Calculated properties

compound, space group, case, theory, remark, result
tetragonal MgTe3Zn2, I-4m2, -, HSE06, -, calculated lowest direct band-gap energy E_dir 2.383 eV
orthorhombic As4Ca2CuPt3, C222, "Si substitutional on As (Si_As) (site 2 of 3), 1 out of 12", r2SCAN, -, substitution energy E_sub -0.46 eV
orthorhombic ordered In0.25Al0.75As0.25Sb0.75, Amm2, "neutral As-on-In antisite defect (As_In), 32-atom host supercell, chemical potentials taken from the elemental phases", rMS-RPBEl, doubtful: it includes the strain energy of another functional's geometry, energy of formation 1.44 eV
monoclinic Ba3O16Pb5Si4, Pm, -, r2SCAN, -, crystallographic density Dx 6.714 g/cm^3; average nearest-neighbour interatomic distance 1.862 Å; lattice parameter a 7.523 Å; lattice constant b 5.589 Å; unit cell dimension c 10.69 Å; lattice parameter β (conventional cell) 90.28 °
monoclinic Co2Fe6Ni3Pd, P2/m, "Al substitutional on Co (Al_Co), 1 out of 4", MGGAC, -, density of states within about 0.4 eV of the Fermi energy 0.684 states/eV per atom; spin polarization P close to the Fermi level -58.95 %; net μ_spin per cell 43.22 Bohr magnetons; maximum local spin moment 2.953 Bohr magnetons
cubic HfInNiPt, F-43m, "(1 1 0) surface plane, 4.5 Å slab", HSE06, doubtful: it includes the strain energy of another functional's geometry, surface energy σ 1.47 J m⁻²
orthorhombic Ag4AlAu, Cmmm, "(0 1 0) surface plane, 12.5 Å slab", r2SCAN, "doubtful: the k-mesh, or the interpolation on it, may be too coarse", work function 4.32 eV
monoclinic hafnium dioxide (HfO2), C2/m, "(1 0 0) surface plane, 5.2 Å slab", PBEsol, -, VBM depth below vacuum 7.07 eV
Ni4Cu3Al, Pmm2, "Hg substituting for Al, 1 in 4", LDA, doubtful: it includes the strain energy of another functional's geometry, substitution energy E_sub 2.22 eV
cubic Ni4PdV, F-43m, "Co substitutional on Pd (Co_Pd), 1 out of 4", PBEsol, -, density of states within about 0.4 eV of the Fermi energy 1.081 states/eV per atom; spin polarization P close to the Fermi level -13.85 %; net μ_spin per cell 1.68 Bohr magnetons; maximum local spin moment 1.469 Bohr magnetons
orthorhombic AuCu2Zn, Pmm2, "Ag substitutional on Zn (Ag_Zn), 1 out of 8", r2SCAN, -, density of states within about 0.4 eV of the Fermi energy 0.277 states/eV per atom
monoclinic Ga2Pd6Sc, C2/m, -, r2SCAN, -, density of states within about 0.2 eV of the Fermi energy 0.387 states/eV per atom
monoclinic BiSc2Te, C2/m, -, PBEsol, -, "density of states within about 0.4 eV of the Fermi energy 0.563 states/eV per atom; Voigt–Reuss–Hill shear modulus 34.70 GPa; aggregate Young's modulus Y (VRH) 88.71 GPa; Poisson's ratio (Hill) 0.278; speed of sound (longitudinal, polycrystalline) 4.019 km/s; transverse sound velocity vt of the polycrystalline aggregate 2.228 km/s"
monoclinic H4I2MgO2, C2/m, -, DD-r²SCANH, -, calculated widest gap in the density of states around EF 6.435 eV; calculated electronic gap between occupied and empty levels 6.435 eV
monoclinic Pb7S4Se3, Cm, "neutral Se vacancy defect (Vac_Se) (site 2 of 3), 42-atom host supercell, chemical potentials taken from the elemental phases", PET-MAD-S 1.6 (machine-learned potential), -, energy of formation 2.71 eV
ordered W0.4Mo0.6S1.8Se0.2, -, "neutral S vacancy defect (Vac_S) (site 8 of 9) in a sheet, supercell of 30 atoms", PBEsol, doubtful, VBM depth below vacuum 5.61 eV
Tl2HgSe2, P21/c, "neutral Se-on-Hg antisite, 30-atom cell, from the pure elements", r2SCAN, -, energy of formation 1.51 eV
AgCu3, -, "(110)-oriented slab, roughly 8 Å in thickness, a {100} face of the cubic parent, outermost silver substituted with platinum", SOGGA, -, work function 4.91 eV
chalcopyrite zinc tin phosphide, -, "Re substitutional on Zn (Re_Zn), 1 out of 8", LDA, doubtful, net μ_spin per cell 0.161 Bohr magnetons; maximum local spin moment 0.049 Bohr magnetons
monoclinic ordered Sr0.5Ca0.5UO4, P2/m, -, rMS-RPBEl, -, atomic volume 13.6 Å³/atom
triclinic ClHgTe, P-1, "atomically thin sheet, 3 ML", LDA, -, E_vac − E_CBM 4.83 eV
monoclinic Pb2S2SeSn, Pm, "P substitutional on S (P_S) (site 4 of 4), 1 out of 8", LDA, doubtful: it includes the strain energy of another functional's geometry, substitution energy E_sub 1.43 eV
monoclinic ordered CuAl0.5Ga0.5Se0.5Te1.5, Cm, -, mBJ, -, calculated band gap 0.31 eV
AuGa2InLa, -, "(100)-oriented slab, ~9 Å thick ({100} of the parent tetragonal lattice), outermost Ga replaced by Al", MS-B86bl, -, density of states within about 0.2 eV of the Fermi energy 0.649 states/eV per atom
BiIn3Te6, -, "neutral Te vacancy defect (Vac_Te) (site 4 of 6) in a sheet, 40-atom host supercell, chemical potentials taken from the elemental phases", r2SCAN, -, energy of formation 1.34 eV
Sn2SSeTe2, C2/m, "neutral Se-on-Sn antisite (next to 2 S, 2 Se and 2 Te), 36-atom cell", r²SCAN+SOC, -, density of states within about 0.4 eV of the Fermi energy 0.223 states/eV per atom
TeO3, R-3c, "(10-10) surface, 4.3 Å film", SevenNet-l3i5 (machine-learned potential), "doubtful: the cells may differ in a second way, such as a distortion that only some of them made, so their differences needn't come from the stated change", surface energy σ 0.43 J m⁻²
monoclinic NiPd3Se8, C2/m, -, r²SCAN+D3(BJ), -, atomic volume 19.3 Å³/atom
Sr2CaI6, -, "neutral Sr vacancy in a sheet, 45-atom cell", r²SCAN+D3(BJ)-ATM, -, net μ_spin per cell 2 Bohr magnetons; maximum local spin moment 0.432 Bohr magnetons
tetragonal BeCuGaS4Zn, I-4, -, HSE06, -, electron band mass 0.24 m0
orthorhombic CaO5V2, Pmmn, -, PBEsol, not the ground state; doubtful, calculated widest gap in the density of states around EF 1.858 eV
tetragonal GaGeNaO4, I-4, "Cd substitutional on Ga (Cd_Ga), 1 out of 5", PBEsol, -, net μ_spin per cell 1 Bohr magnetons; maximum local spin moment 0.177 Bohr magnetons